With SevenNet-0+D3(BJ) (machine-learned potential), we obtain for BaPbTi2O6 (space group I4mm, no. 107) an E_form of -2.8 eV/atom.